Computed values

MgPb3Sn2S6 (P3m1) by PET-OMAD-S (machine-learned potential) -> shear modulus (Hill average) 28.08 GPa, Young's modulus (Hill average) 72.57 GPa, elastic constant C11 87.48 GPa, elastic constant C12 34.78 GPa, elastic constant C13 47.90 GPa, elastic constant C33 90.05 GPa